First-principles data

| Formula | Space group | Functional | Remark | Result | lab value |
|---|---|---|---|---|---|
| Ca2CrVO6 | P21/c | PBE | - | largest local moment 1.96 Bohr magnetons; μ_0M 0.00 T; energetic preference for ferromagnetism over the lowest-lying alternative ordering -101 meV per magnetic atom | - |
| sodium iron oxide (Na3Fe4O8) | C2/m, No. 12 | r²SCAN | the magnetic order is undecided | magnetic moment per atom 0.00 Bohr magnetons per atom | - |
| barium calcium antimonide (BaCa2Sb2) | I4/mmm, No. 139 | HSEsol | - | E_form -1.07 eV per atom | - |
| ScGa3N4 | Pm-3m | r²SCAN | - | electronic dielectric permittivity ε_el (r2SCAN meta-GGA) 8.31 | - |
| EuGaBS4 | I222 | r²SCAN+U, with Eu²⁺ and U = 5 eV | - | r2SCAN+U band gap including 4f electrons 2.18 eV | - |
| Li3Fe2GaO6 | P-3m1 | r²SCAN+U | - | magnetic moment per atom 0.00 Bohr magnetons per atom | - |
| intermetallic VWMo (010) surface | Fmm2, No. 42 | r²SCAN | - | work function Φ 4.74 eV | - |
| Na4Al3I13 | R3m | PBE | - | magnetic moment per atom 0.00 Bohr magnetons per atom | - |
| zirconia (ZrO2) | P2_1/m, No. 11 | PBE | - | shear modulus G 68 GPa; Young's modulus (Y) 177 GPa | ZrO2 (monoclinic, P21/c): shear modulus = 96.3 GPa (polycrystal, 298 K); ZrO2 (phase not stated): Young's modulus = 205 GPa (structural ceramic) |
| Au3Zn | Pm-3m | r²SCAN | - | bulk elastic modulus 147 GPa | - |
| LiNiAl2 | Cmcm | r²SCAN | - | magnetic moment per atom 0.00 Bohr magnetons per atom | - |
| RbTiF5 | P21 | r²SCAN+U | - | E_form -3.56 eV per atom | - |
| RbSbS2 | C2/c, No. 15 | PBE | - | E_form -0.75 eV per atom | - |
| uranium molybdenum technetium antimonide (UMoTcSb) | F-43m, No. 216 | PBE | - | largest local moment 1.20 Bohr magnetons; μ_0M 0.00 T; magnitude of the spin polarization at the Fermi level 0.0 %; energetic preference for ferromagnetism over the lowest-lying alternative ordering -23 meV per magnetic atom | - |
| Sc3CNF2 | P2_1/m, No. 11 | r²SCAN+rVV10 | - | crystal density 3.78 g/cm³; E_hull (compound itself excluded from the hull) 30 meV per atom; cohesive energy 6.41 eV per atom | - |
| nickel perrhenate (NiRe2O8) | C2/m, No. 12 | r²SCAN+U+rVV10 | - | magnetic moment per atom 0.18 Bohr magnetons per atom | - |